crystal  space group  case  theory  remark  isotropic hyperfine coupling constant a_iso of ⁹⁵Mo [MHz]  molybdenum-95 axial hyperfine coupling b (A∥ = a + 2b) [MHz]
rutile TiO2  P4_2/mnm, no. 136  Mo-on-Ti substitution, charge -1, spin 3/2, about D2h symmetry, nucleus: Mo with 6 O at 2.05 to 2.06 Å, part of the defect and with the most spin  HSE06 hybrid DFT  transition-metal guests' couplings missed their lab check; the orbital term is left out, and may be large  78.6  1.15